Simulation summary

Compound, Case, Functional, Remark, O 1s XPS binding energy referred to the vacuum level of the surface before adsorption and calibrated to a single measured peak [eV], ΔE_B(O 1s) relative to the substrate line [eV]
(101) surface of α-cristobalite SiO2 with a single-silanol density of 4.9 nm⁻², "surface O atom (bonded to Si, and to Si of the adsorbate; 0.1 Å above the adsorbate-free surface's top heavy atom) beside the adsorbed product of the step O-SiMe2(NMe2)* + N2O → O-SiMe(NMe2)(OMe)* + N2 (earlier: SiMe2(NMe2)2 binds at O-H and loses NMe2 as HNMe2), θ = 0.61 nm⁻²", PBEsol ΔSCF on r2SCAN+rVV10 geometries, "its lab check passed, but had no case like this; the product may have lower forms", 537.95, 0.01